Simulation summary

r2SCAN run on BaRh2P2 [I4/mmm] finished: calculated density = 6.78 g/cm^3, energy above the convex hull of competing phases = -95 meV atom⁻¹, E_coh per atom = 5.04 eV/atom, D(EF) = 0.65 per eV per atom
r2SCAN run on hexagonal barium iridium boride BaIr3B2 [#191] finished: calculated density = 14.27 g/cm^3, energy above the convex hull of competing phases = 68 meV atom⁻¹, E_coh per atom = 6.38 eV/atom, D(EF) = 0.18 per eV per atom
r2SCAN+rVV10 run on NaTaF6 [R-3] finished: calculated density = 4.60 g/cm^3, E_coh per atom = 5.33 eV/atom
r2SCAN+rVV10 run on cubic intermetallic Pb3Sn [#221] finished: calculated density = 10.34 g/cm^3, energy above the convex hull of competing phases = 55 meV atom⁻¹, E_coh per atom = 3.14 eV/atom, D(EF) = 0.48 per eV per atom
r2SCAN run on DyCu2Si2 [I4/mmm] finished: calculated density = 7.42 g/cm^3, energy above the convex hull of competing phases = -121 meV atom⁻¹, D(EF) = 0.22 per eV per atom
r2SCAN run on rhombohedral actinium palladium arsenide Ac3Pd2As2 [#166] finished: calculated density = 8.38 g/cm^3, energy above the convex hull of competing phases = 44 meV atom⁻¹, E_coh per atom = 4.83 eV/atom, D(EF) = 0.25 per eV per atom
PBEsol run on tetragonal intermetallic LuPa9 [#129] finished: calculated density = 15.67 g/cm^3, D(EF) = 2.40 per eV per atom
r2SCAN run on orthorhombic vanadium tungsten silicide VWSi4 [#22] finished: calculated density = 7.36 g/cm^3, energy above the convex hull of competing phases = 75 meV atom⁻¹, E_coh per atom = 5.53 eV/atom, D(EF) = 0.35 per eV per atom
r2SCAN run on cubic protactinium ruthenium boride PaRu3B [#221] finished: calculated density = 12.45 g/cm^3, energy above the convex hull of competing phases = -37 meV atom⁻¹, E_coh per atom = 6.92 eV/atom, D(EF) = 0.33 per eV per atom
r2SCAN run on orthorhombic erbium copper germanide Er3Cu4Ge4 [#71] finished: calculated density = 9.28 g/cm^3, energy above the convex hull of competing phases = -34 meV atom⁻¹, D(EF) = 0.19 per eV per atom
r2SCAN+rVV10 run on monoclinic AsTe3 [#10], non-spin-polarized finished: calculated density = 5.92 g/cm^3, E_coh per atom = 2.56 eV/atom
r2SCAN run on orthorhombic ruthenium silicide Ru2Si [#62] finished: calculated density = 9.81 g/cm^3, energy above the convex hull of competing phases = 39 meV atom⁻¹, E_coh per atom = 6.15 eV/atom, D(EF) = 0.73 per eV per atom [lab value: density = 9.75 g/cm³ (orthorhombic)]
r2SCAN run on hexagonal lanthanum osmium iodide La2Os2I [#187] finished: calculated density = 8.92 g/cm^3, E_coh per atom = 5.78 eV/atom, D(EF) = 1.19 per eV per atom
r2SCAN run on tetragonal Na4SiO4 [#88] finished: calculated density = 2.04 g/cm^3, E_coh per atom = 4.40 eV/atom [lab value: Na4SiO4 (P-1): density = 2.5 g/cm³]
PBEsol run on Ba2PdH [R-3m] finished: calculated density = 5.58 g/cm^3, D(EF) = 0.59 per eV per atom
r2SCAN run on Co5Si2B [I4/mcm] finished: calculated density = 7.56 g/cm^3, energy above the convex hull of competing phases = 27 meV atom⁻¹, E_coh per atom = 5.19 eV/atom, D(EF) = 0.46 per eV per atom
r2SCAN run on GdCo3 [C2/m] finished: calculated density = 9.31 g/cm^3, energy above the convex hull of competing phases = -3 meV atom⁻¹, E_coh per atom = 4.63 eV/atom, D(EF) = 0.76 per eV per atom [lab value: GdCo3 (R-3m): density = 9.26 g/cm³]
r2SCAN run on rhombohedral BaZr(BO3)2 [#148] finished: calculated density = 4.37 g/cm^3, energy above the convex hull of competing phases = -29 meV atom⁻¹, E_coh per atom = 6.89 eV/atom
r2SCAN run on rhombohedral KTa(BO3)2 [#148] finished: calculated density = 4.47 g/cm^3, energy above the convex hull of competing phases = 6 meV atom⁻¹, E_coh per atom = 6.56 eV/atom
r2SCAN run on trigonal Sc2O2S [#164] finished: calculated density = 3.78 g/cm^3, energy above the convex hull of competing phases = 7 meV atom⁻¹, E_coh per atom = 6.67 eV/atom
r2SCAN run on V2Si2O9 [Pmn21] finished: calculated density = 2.05 g/cm^3, E_coh per atom = 6.08 eV/atom
r2SCAN+rVV10 run on monoclinic lead magnesium oxide Pb5Mg2O12 [#12] finished: calculated density = 7.93 g/cm^3, energy above the convex hull of competing phases = 123 meV atom⁻¹, E_coh per atom = 4.15 eV/atom
r2SCAN+rVV10 run on K2Te2S [Cc] finished: calculated density = 3.68 g/cm^3, E_coh per atom = 2.86 eV/atom
r2SCAN run on Lu2Ta15Rh3 [P4/mmm], no spin finished: calculated density = 15.65 g/cm^3, E_coh per atom = 7.47 eV/atom, D(EF) = 0.96 per eV per atom